We ran MACE-MPA-0 (machine-learned potential) on Sb substituting for Hg (site 5 of 7) in Hg7Se2Te5 [P1] (1 in 14) and found that its substitution energy E_sub is 0.91 eV. When a gallium-on-silicon substitution in orthorhombic HfWSi [Pnma] (1 in 8) is calculated with DFT-PBEsol, the substitution energy E_sub is 0.83 eV.